A thin (100)-oriented layer of ZrAl3 (about 8 Å thick) was studied in PBE, where its unit-cell edge length a equals 3.959 Å, its cell length b equals 9.018 Å, its mean nearest-neighbour distance equals 2.783 Å and its vertical distance between the top and bottom atoms equals 6.037 Å. Within PBE, hexagonal SrCuP in P6_3/mmc (remark: doubtful) is found to have an average DOS within approximately ±0.2 eV of the Fermi level of 0.082 states/eV per atom.